DFT results

r2SCAN predicts that F_O in eta-carbide-type Cu3Ti3O (1/4 substitution) (remark: doubtful: the average over energy may be far from the value at the Fermi level itself, and can even change the other way) has a density of electronic states g(E) within roughly 0.4 eV on either side of the Fermi level of 0.915 states/eV per atom.